Calculations on Ba2AlTaO6 (#225) with AM05 (remark: doubtful) yield a reciprocal of the direction-averaged inverse hole effective mass of 1.199 mₑ.